Simulation summary

When Na4GaVO4 (space group No. 166) is calculated with DFT (r2SCAN), the mean absorption of a small sphere in water from 700 to 1350 nm is 36.2 μm² per μm³ and the mean absorption of a small sphere in water from 400 to 700 nm is 14.8 μm² per μm³.
We ran DFT (r2SCAN) on Mg4Ti7VO16 (space group No. 166) (wavelength: 633, thickness: 10) and found that its mean absorption of a small sphere in water from 700 to 1350 nm is 12.5 μm² per μm³ and its mean ε2 of the transitions between bands from 800 to 2500 nm is 8.7.
We ran DFT (r2SCAN) on NaAl4W3Re4O27 (space group Pmc21) (wavelength: 633, thickness: 10) and found that its mean absorption of a small sphere in water from 700 to 1350 nm is 31.9 μm² per μm³ and its mean ε2 of the transitions between bands from 800 to 2500 nm is 5.2.
When K8TaMo7O24 (space group No. 123) is calculated with DFT (r2SCAN), the mean absorption of a small sphere in water from 700 to 1350 nm is 45.7 μm² per μm³ and the mean absorption of a small sphere in water from 400 to 700 nm is 4.7 μm² per μm³.
We ran DFT (r2SCAN) on SrNiH3 (space group No. 194) and found that its mean absorption of a small sphere in water from 700 to 1350 nm is 12.1 μm² per μm³ and its mean absorption of a small sphere in water from 400 to 700 nm is 13.1 μm² per μm³.